Computed values

| Crystal | Case | Functional | Remark | Result |
|---|---|---|---|---|
| amorphous InGaZnO4 with 6.9 OH per nm² | band of the bend of OH bonded to Ga and In (the lower in wavenumber of 2 such; one mode per cell) at the reacting site before the step O-H* + Si(OEt)4 → O-Si(OEt)3* + EtOH, 1.2 nm² cell | rev-vdW-DF2 | such values missed their lab check in r2SCAN+rVV10; one small patch, and a learned potential made the glass; less sure, as it couples to atoms that were held | harmonic wavenumber 392 cm-1 |
| H/Ge(001)-(2×1) (fully covered apart from the reacting sites) | band of the rock of BH2 bonded to two Ge (mixed with the twist of BH2 bonded to two Ge; one mode per cell) at the reacting site after the step B2H6(g) → BH3* + BH3(g) (at the two atoms of one dimer (bare Ge and bare Ge)), 2.6 nm² cell | r2SCAN+rVV10 | the product may have lower forms | harmonic wavenumber 605 cm-1; harmonic wavenumber with D in place of H 466 cm-1 |
| hydroxylated (-111) surface of monoclinic HfO2 with 2.3 terminal OH/nm² and 2.3 bridging OH/nm² | band of the bend of OH bonded to Hf (one mode per cell) at the reacting site before the step OH* + MeSO3H → O3SMe* + H2O, 1.3 nm² cell | r2SCAN+rVV10 | such values missed their lab check in r2SCAN+rVV10 | harmonic wavenumber 689 cm-1 |
| β-Si3N4(0001) surface terminated with 6.0 NH2 and 6.0 NH per nm² | band of the Si-N stretch of NH2 bonded to Hf and Si (4 modes per cell) at the reacting site after the step N-HfCl3* + N2H4 → N-HfCl2(NHNH2)* + HCl (earlier: HfCl4 binds at N-H and loses Cl as HCl), 1.5 nm² cell | PBEsol | such values missed their lab check in r2SCAN+rVV10; the product may have lower forms | harmonic wavenumber (intensity-weighted mean) 787 cm-1 |
| diamond (carbon) | Al on a lattice site next to O on a lattice site, charge -2, C1 symmetry, local vibrational mode: the only one, mainly a stretch of C-O | HSE06 at r2SCAN's lattice | - | harmonic wavenumber 1575 cm-1 |
| bixbyite yttrium oxide | interstitial O, charge 0, C1 symmetry, local vibrational mode: the only one, mainly a stretch of O-O | HSE06 at r2SCAN's lattice | its lab check passed, but had no case like this | harmonic wavenumber 1011 cm-1 |
| Si(111) surface with all other sites capped by H | band of the Si-H stretch of SiH bonded to three Si (one mode per cell) at the reacting site after the step Si2H6(g) → Si2H5* + H* (at two neighbouring top atoms (bare Si and bare Si)), 1.2 nm² cell | PBEsol | the product may have lower forms | harmonic wavenumber 2084 cm-1 |
| Ru(0001), with a quarter layer of O in hcp hollows (2×2) | band of the symmetric C-H stretch of CH3 bonded to N (6 modes per cell) at the reacting site after the step Ti(NMe2)4 → Ti(NMe2)3* + NMe2*, 1.0 nm² cell | PBEsol | such values missed their lab check in r2SCAN+rVV10; the product may have lower forms | harmonic wavenumber (intensity-weighted mean) 2851 cm-1 |